Computed values

Formula, Space group, Case, Method, Result
Fr3KBr4, Cmmm, -, HSE, mean atomic volume 49 Å^3/atom
MnCo2Ni5, Fmm2, -, r²SCAN, magnetic moment 1.4 μB per atom
Pt2Nb, Immm, -, DFT-LDA, N(E) within ~0.4 eV of E_F 0.564 states/eV per atom
Ta4SiSe8(001) slab, F-43m, d_slab = 10.3 Å, MVS, ionisation energy 4.6 eV
TiBaS4(001) slab, C2/c, d_slab = 8.3 Å, HSE, calculated minimum vertical band gap 2.348 eV
Zr4C3, Cmmm, -, vdW-DF-C09, N(E) within ~0.4 eV of E_F 0.433 states/eV per atom
AgPd2Sc4(0001) slab, R-3m, d_slab = 14.8 Å, r²SCAN, average nearest-neighbor distance 2.798 Å; separation of the film's two opposite outermost atomic planes 13.18 Å; closest atom–atom distance 2.769 Å
AlIrTiMg, F-43m, -, HSE, calculated minimum vertical band gap 1.848 eV
HgEu(110) slab, Pm-3m, d_slab = 5.4 Å, GGA-PBEsol, work function 3.0 eV
ZrYGe, -, "(100) thin film, thickness: approx. 8 Å, indexing: ordered cell", vdW-DF3-opt1, calculated band-gap energy 0.0 eV
Mg2Y3Au3In, Amm2, "(010) surface, 13.0 Å film", TASK, N(E) within ~0.2 eV of E_F 0.763 states/eV per atom
MgSeO3(100) slab, Pnma, d_slab = 5.9 Å, TASK, electron affinity χ 2.1 eV
SnAg2BeSe4(100) slab, I-4, d_slab = 8.8 Å, N12-SX, electron affinity χ 3.5 eV
GaTi3(111) slab, Pm-3m, d_slab = 11.5 Å, r²SCAN, work function 4.3 eV
Pt3CoSc2Si4, P-4m2, "Ga_Si defect (site 3 of 3), 1 out of 16", GGA-PBEsol, ΔE_sub 1.0 eV
Rb2PdH2, I4/mmm, -, PET-OMat-S (machine-learned potential), G_H 7.73 GPa; E_Hill 19.47 GPa; elastic stiffness constant C11 27.53 GPa; elastic stiffness constant C12 8.43 GPa; elastic stiffness constant C13 5.11 GPa; elastic stiffness constant C33 29.22 GPa